Calculated properties

Crystal  Space group  Case  Method  Remark  Result  observed
Li6HfZr2N6  P-31m  neutral N vacancy  r²SCAN  -  ΔM_tot per vacancy 0.00 μB  -
LaLuSe3  P21/m  -  r2SCAN+rVV10  -  V/N 26.8 Å^3/atom  -
hexagonal ScZr7Al6(10-10) surface  P-6m2, #187  -  r²SCAN  -  specific surface energy 1.87 J/m^2  -
monoclinic La17GdCu6O36  C2/m, #12  -  HSE06  -  V/N 14.7 Å^3/atom  -
Heusler Rh2MnSn  -  -  r²SCAN  -  density ρ 10.31 g/cc; formation energy with respect to competing phases -82 meV atom⁻¹; cohesive energy 4.94 eV atom⁻¹; density of states at the Fermi level 0.29 per eV per atom  -
T2-MgAl2C2(0001) surface  -  against: water  HSE06, as a correction to r2SCAN+rVV10  -  ionization potential from the HSE06 hybrid functional 4.05 eV; E_vac − E_C (HSE06) 1.52 eV  -
LuCuI4  P-3  -  HSE06  -  formation energy from the elements -1.16 eV atom⁻¹  -
hexagonal Na3Ti8B18  P-6m2, #187  -  r2SCAN+rVV10  with most of the surface rearranged  elongation of the equilibrium crystal shape 1; flatness of the equilibrium crystal shape 13.25; area fraction of the dominant facet family in the Wulff shape 87 %; mean specific surface energy of the Wulff polyhedron 0.64 J/m^2  -
triclinic GdBi17Te17Se18S(11-2) surface  P1, #1  -  r2SCAN+rVV10  -  specific surface energy 0.35 J/m^2  -
rhombohedral Sr4IrO6  R-3c, #167  -  r2SCAN (on a learned potential's structures, which DFT didn't relax again where its forces were small, with any size correction from that potential's own relaxations)  here with no correction for the supercell's size  migration barrier E_m for 3D O diffusion by the vacancy mechanism 1.14 eV  -
tetragonal Ba6Al2Se9  I4/m, #87  -  r2SCAN+rVV10  -  V/N 31.5 Å^3/atom  -
cubic Hf4Pd7Zn4  P-43m, #215  -  r²SCAN  -  rigidity modulus 30 GPa; Young's modulus 84 GPa  -
triclinic Hf2Zr4SiBr12(-111) surface  P-1, #2  -  r2SCAN+rVV10  perhaps lowered by a distortion  specific surface energy 0.32 J/m^2  -
orthorhombic CsRh4GeSiAs  Pmmm, #47  -  r²SCAN  -  formation energy from the elements -0.66 eV atom⁻¹  -
Pt3Au2  Cmcm  -  r²SCAN  -  formation energy from the elements 0.04 eV atom⁻¹  -
monoclinic Ta7Se2S  Cm, #8  -  r2SCAN+rVV10, for its lowest face  -  surface energy γ 0.30 J/m^2; WF 4.09 eV  -
orthorhombic LiGaZrSn2Ta2O13  C2221, #20  -  r²SCAN  -  depth of the hole polaron level 2.31 eV  -
beta-PbO  Pbcm, #57  -  HSE06+D3  -  calculated VBM–CBM gap 2.94 eV  band gap 2.7 eV (orthorhombic, indirect)
orthorhombic La2Pd3Ga2(112) surface  Cmcm, #63  -  r²SCAN  -  specific surface energy 0.95 J/m^2  -
Ni2Pt7  I4/mmm  (105) surface  r²SCAN  -  workfunction 5.18 eV  -
CsSr2Ni2Ir4Ge2Si2As2  I4/mmm  -  r²SCAN  -  density ρ 8.54 g/cc; formation energy with respect to competing phases 53 meV atom⁻¹; cohesive energy 5.00 eV atom⁻¹; density of states at the Fermi level 0.37 per eV per atom  -
orthorhombic Li2ZnF4  Cmmm, #65  -  HSE06  -  calculated min. direct gap 7.73 eV  -
orthorhombic LiCu2Cd2In3Se8  Pmm2, #25  -  r2SCAN+rVV10  -  V/N 25.6 Å^3/atom  -
cubic K3SbS3(100) surface  P213, #198  -  r2SCAN+rVV10  -  valence band maximum below the vacuum level 4.22 eV  -
ZnBeSe2  Pm  -  HSE06  -  calculated VBM–CBM gap 3.15 eV  -
triclinic Nb3Te2Br4(101) surface  P-1, #2  -  r2SCAN+D4  -  specific surface energy 0.19 J/m^2  -
orthorhombic CdBe3Te4  Pmn21, #31  Sb_Te center  r2SCAN+rVV10, against HSE06's band edges  -  acceptor transition level relative to the valence band maximum 0.52 eV; distance of the deepest charge transition level from the closer band edge 0.52 eV; photon energy at the acceptor emission maximum 1.79 eV; classical carrier capture barrier ΔE_b 3.17 eV  -
monoclinic Ag2Al6AsP3S4  Pm, #6  -  HSE06  -  calculated min. direct gap 2.86 eV  -
rhombohedral MgPtSc8Te8  R-3, #148  -  r²SCAN  -  density ρ 5.75 g/cc; formation energy with respect to competing phases 58 meV atom⁻¹; cohesive energy 4.49 eV atom⁻¹; density of states at the Fermi level 0.28 per eV per atom  -
tetragonal BaCaY2F10(101) surface  I4/mmm, #139  -  r2SCAN+rVV10  -  VBM depth below vacuum (semi-local functional) 8.45 eV; semi-local DFT electron affinity (EA) 1.15 eV  -
tetragonal NiAgAl  P4mm, #99  -  r²SCAN  -  magnetic moment 0.00 μB per atom  -
orthorhombic CoPO4  Cmcm, #63  -  r²SCAN  -  V/N 10.6 Å^3/atom  -